Formula, Symmetry, Case, Method, Bulk modulus [GPa]
V2TiReS8, Pmm2, -, rVV10, 53
Zr3V3N4, R32, -, PET-OMAD-S (machine-learned potential), 226
WRuIr2, Amm2, -, PET-OMat-S (machine-learned potential), 326
TaAgCo2, P4/mmm, -, PBEsol, 197
LaAu2Ag2, I4/mmm, -, PET-OMat-S (machine-learned potential), 79
Ti2WAl3, P-3m1, -, PET-OMAD-S (machine-learned potential), 133
Sn3SiO8, Cmmm, -, r²SCAN, 229
Ta2VFe3, R-3m, -, PBEsol, 239
Zn3PdCu4, Im-3m, -, PBEsol, 149
ZnGa3Al4, Imm2, -, PBEsol, 70
CaMg2Se3, Immm, -, PET-MAD-S 1.6 (machine-learned potential), 60
CaLaNi2As2, P-3m1, -, SevenNet-0 (machine-learned potential), 76
La2Al2SeS3, Pm, -, PBEsol, 68
ScTiPt2, Pmma, -, SevenNet-l3i5 (machine-learned potential), 148
YW2B6, P6/mmm, -, MACE-MPA-0 (machine-learned potential), 235
MgZn5S3Te3, P3m1, -, PET-OMAD-S (machine-learned potential), 55
ScHf2N3, Immm, -, PET-MAD-S 1.6 (machine-learned potential), 217
BaSr2CaO4, Cmmm, -, PBEsol, 92
ZrNi2Si2, I4/mmm, external pressure of 7.5 GPa, PET-OMAD-S (machine-learned potential), 200
Sc6InGa2S3, C2/m, -, MACE-MPA-0 (machine-learned potential), 86
Mo2BSn, P6_3/mmc, -, PBEsol, 187
Sc3SeP2, Immm, -, MACE-MPA-0 (machine-learned potential), 88
FeRuSi8, Cmmm, -, r²SCAN, 154
Sn3Ge2CPb2, R3m, -, PBEsol, 45